1. LiCuMgS2 in P3m1: GGA-PBEsol net spin moment 0.00 μB/atom